{"compound": "Au(111) + 20.6 F/nm² (adsorbed on the bare surface)", "system": "removal of one surface atom as AuF3(g), 0.87 nm^2 surface supercell", "method": "RPBE//r2SCAN+rVV10", "remark": "not checked against measurements; a rebuilt layer, which a real surface needn't reach; an upper bound", "ΔE_removal at the most favorable site found, with any ligands drawn from the surface [eV]": 1.48}
{"compound": "dissociation of adsorbed RhCl₃ into adsorbed RhCl₂ and Cl on B-precovered Rh(111) (23.8 B atoms per nm²)", "system": "cell cross-section 1.01 nm^2", "method": "harmonic transition-state theory on r2SCAN+rVV10//rev-vdW-DF2", "remark": "the same calculation in rev-vdW-DF2 missed its lab check on clean surfaces' barriers; the layer has a lower arrangement that the search missed; the saddle has no imaginary mode on a rigid slab; the surface itself rearranges; counts from the reactant's rearranged layer; the saddle is mainly another motion than the bond's breaking; the slab's lower magnetic state isn't used; may be too fast, as any rise to the separated fragments isn't counted", "log10 of the reaction probability per incident gas molecule at 300 °C": 0.0}
{"compound": "α-cristobalite SiO₂(101) surface with 4.9 single silanol groups per nm²", "system": "band of the Si-O stretch of OH bonded to Si (the lower in wavenumber of 2 such; one mode per cell) at the reacting site after the step O-SiMe3* + SiH(NMe2)3 → O-SiH(NMe2)2* + SiMe3(NMe2) (earlier: SiMe3(NMe2) binds at O-H and loses NMe2 as HNMe2), supercell cross-section 1.6 nm²", "method": "r2SCAN+rVV10", "remark": "not checked against measurements; the product may have lower forms", "out-of-plane IR intensity per cell [km/mol]": 39}
{"compound": "the reaction CH2CH* → C2H2* + H* on Si-terminated ZrSi2(021) (axes c < a < b)", "method": "optB88-vdW//rev-vdW-DF2", "remark": "the same calculation in rev-vdW-DF2 missed its lab check", "forward activation barrier from the adsorbed reactant [eV]": 0.95}